Simulation summary

crystal, symmetry, case, functional, remark, result, observed
Sc8P3S4, No. 12, "neutral vacancy on the phosphorus sublattice (VP) (site 2 of 2), 30-atom supercell", HSE, -, density of states within about 0.4 eV of the Fermi level 0.363 states/eV per atom, -
TaMn2Fe2Cd, C2, -, vdW-DF-cx, doubtful: it includes the strain energy of another functional's geometry, energy of mixing from TaFe4Cd and TaMn4Cd in the F-43m structure 7.580 meV/atom, -
Sc4TiAl3, No. 123, "neutral vacancy on the titanium sublattice (VTi), 32-atom cell, μ_i = μ_i(pure element)", MS-B86bl, doubtful: it includes the strain energy of another functional's geometry, formation energy 0.3 eV, -
4H-silver monoiodide, -, "sheet, 4-layer", HISS, -, calculated smallest direct gap 3.136 eV, "bulk AgI (wurtzite, P63mc): band gap 2.8 eV (300 K)"